Simulation summary

rev-vdW-DF2 gives the reaction Ru(dmpd)2* → Ru(dmpd)* + dmpd* on Ru(0001) precovered with 5.0 O per nm² (1.59 nm² cell, dmpd: 2,4-dimethylpentadienyl) (remark: DFT didn't follow the whole path) a Ru-C distance in the transition state (breaking bond) of 2.23 Å, a magnitude of the transition state's imaginary frequency (rigid slab) of 150 cm-1, a net Bader charge on the adsorbate in the transition state of -0.05 e and a zero-point correction to the forward barrier of -0.10 eV.